Crystal, Case, Theory, Remark, "Infrared intensity (per cell, field normal to the surface) [km/mol]"
α-cristobalite SiO2(101) with 4.9 single silanols per nm², "band of the Si-O stretch of OH bonded to Si (mixed with the bend of OH bonded to Si; motion of the slab's own bonds; 8 modes per cell) at the reacting site before the step O-H* + SiPh(OMe)3 → O-SiPh(OMe)2* + MeOH, 1.6 nm² cell", r2SCAN+rVV10, not checked against measurements, 620
amorphous InGaZnO4 with a surface OH density of 6.9 nm⁻², "band of the Ga-O stretch of OH bonded to Ga (one mode per cell) at the reacting site after the step O-SiH3* + H2O → O-SiH2(OH)* + H2 (earlier: SiH3(NiPr2) binds at O-H and loses NiPr2 as HNiPr2), computational cell 1.2 nm² in area", r2SCAN+rVV10, "not checked against measurements; one small patch, and a learned potential made the glass; the product may have lower forms", 12